Calculated properties

Formula & Symmetry & System & Method & Result \\
\hline
AgScO$_{2}$ & R$\bar{3}$m, rhombohedral & - & DFT-r2SCAN & volumetric mass density 6.12 g/cm3; signed distance to the hull of all other phases (positive above) 116 meV atom⁻¹; cohesive energy 5.53 eV atom⁻¹ \\
HfRu$_{2}$Se$_{6}$ & Pnnm, orthorhombic & - & r²SCAN+rVV10 & mean atomic volume 20.3 Å³ per atom \\
MoGa$_{2}$Si & C2, monoclinic & - & DFT-r2SCAN & formation energy from the elements -0.16 eV atom⁻¹ \\
BaIr$_{2}$Si$_{2}$ & I4/mmm, tetragonal & spin-unpolarized & DFT-r2SCAN & mean atomic volume 20.1 Å³ per atom \\
SrMg$_{2}$Se$_{4}$ & Immm, orthorhombic & - & r²SCAN+rVV10 & K$_{0}$ 53 GPa \\
GaGeBi$_{2}$ & Pm, monoclinic & - & PET-MAD, harmonic, on a structure that the potential relaxed and DFT didn't & minimum optical mode frequency at Γ from a machine-learning force field (MLFF, imaginary modes negative) -5 1/cm; highest Γ-point phonon frequency without LO-TO splitting (machine-learning potential) 293 1/cm; MLIP-predicted frequency of the softest cell-doubling mode (negative for an unstable mode) -5 1/cm; phonon ω$_{max}$ (MLIP) 293 1/cm \\
ScIn$_{3}$O$_{3}$ & R3, rhombohedral & - & DFT-r2SCAN & formation energy from the elements -1.99 eV atom⁻¹ \\
KMoAsS & R3m, rhombohedral & - & r²SCAN+rVV10 & net magnetization 0.00 μ_B/atom \\